Simulation summary

compound	case	theory	remark	result
amorphous oxide with a metal composition of In:Ga:Zn = 1:1:2	O atom (bonded to 2 In, 1 Ga and 1 Zn; 2.99 Å from the defect) at interstitial H (charge -1; as H on metal; nearest metals Zn at 1.5 Å, In at 2.0 Å, In at 3.3 Å, Zn at 3.6 Å and In at 3.7 Å)	LAK on r²SCAN geometries	such values missed their lab check; a learned potential made the glass; usually not the lowest form at this charge; includes a lasting rearrangement of the glass; the sign means little, as η is near 1	¹⁷O quadrupole coupling constant (C_Q) -1.39 MHz
amorphous indium-zinc oxide (1:3 In:Zn)	O atom (bonded to 2 In and 2 Zn; 3.45 Å from the defect) at interstitial H (charge -1; as a hydroxyl; nearest metals Zn at 2.6 Å, In at 2.7 Å, In at 2.8 Å, Zn at 2.9 Å and Zn at 2.9 Å)	r²SCAN	such values missed their lab check; a learned potential made the glass; it may ionize in a larger cell; metals trap two of the electrons, and in HSE06 such forms are almost never as stable as charge +1	¹⁷O quadrupole coupling constant (C_Q) 2.10 MHz; EFG asymmetry parameter η 0.75
(101)-oriented alpha-cristobalite SiO$_2$ with 4.9 Q3 Si-OH surface sites per nm²	band of the S-H stretch of SH bonded to Hf (one mode per cell) at the reacting site after the step O-HfCl3* + H2S → O-HfCl2(SH)* + HCl (earlier: HfCl4 binds at O-H and loses Cl as HCl), 1.6 nm² cell	r²SCAN+rVV10	such values missed their lab check in r2SCAN+rVV10; the product may have lower forms	vibrational frequency in the harmonic approximation 2668 1/cm; Morse-estimated fundamental ν$_{01}$ 2563 1/cm; ω$_{harm}$ (D in place of H) 1915 1/cm
gaseous SnH2(NH2)⁻	singlet, anion of: amidodihydridotin	ωB97X-D3(BJ)	-	ZPE 0.976 eV; lowest harmonic vibrational wavenumber 187 1/cm; maximum harmonic wavenumber ν̃_max 3589 1/cm
silicon-I	Fe$_{\mathrm{Si}}$	HSE06	a further charge may be stable; this method missed its lab check	highest stable charge state 0.00 e; lower end of the stable charge-state range -1 e
adlayer of acac on Si-terminated CoSi2(111)	1.49 nm² cell, acac: acetylacetonate	optB88-vdW//rev-vdW-DF2	not checked against measurements	adlayer energy of formation normalized per adsorbate, 0.7 adsorbates per nm², reference gases CH$_4$, H$_2$O and H$_2$ 4.03 eV; adlayer energy of formation normalized per adsorbate, 1.3 adsorbates per nm², reference gases CH$_4$, H$_2$O and H$_2$ 4.02 eV; adlayer energy of formation normalized per adsorbate, 2.0 adsorbates per nm², reference gases CH$_4$, H$_2$O and H$_2$ 4.04 eV; adlayer energy of formation normalized per adsorbate, 2.7 adsorbates per nm², reference gases CH$_4$, H$_2$O and H$_2$ 3.99 eV; adlayer energy of formation normalized per adsorbate, 3.4 adsorbates per nm², reference gases CH$_4$, H$_2$O and H$_2$ 4.22 eV
shorted metal-ferroelectric-metal structure of Pca2_1 ZrO$_2$(001) with Nb(110) as top and bottom electrodes	8 cation planes thick, bcc Nb strained to fit the film, abrupt single-domain model, polarization counted from cubic fluorite, planes counted from the interface that the polarization points away from	r²SCAN+rVV10	not checked against measurements	out-of-plane polar off-centering of cations relative to anions in cation plane 2 0.26 Å; out-of-plane polar off-centering of cations relative to anions in cation plane 3 0.27 Å; out-of-plane polar off-centering of cations relative to anions in cation plane 4 0.27 Å; out-of-plane polar off-centering of cations relative to anions in cation plane 5 0.28 Å; out-of-plane polar off-centering of cations relative to anions in cation plane 6 0.27 Å; out-of-plane polar off-centering of cations relative to anions in cation plane 7 0.27 Å
RuH$_2$(PF$_3$)$_4$* → RuH$_2$(PF$_3$)$_3$* + PF$_3$* on CO/Ru(0001) (CO precoverage = 5.7 nm⁻²)	1.59 nm² cell	harmonic transition-state theory on RPBE//rev-vdW-DF2	it may split as it lands; further bonds break past the saddle; the reactant is unbound in this method, so this means little	log10 k$_{fwd}$ (s⁻¹) at 200 °C 13.0; log10 k$_{fwd}$ (s⁻¹) at 300 °C 12.9; log10 k$_{fwd}$ (s⁻¹) at 400 °C 12.9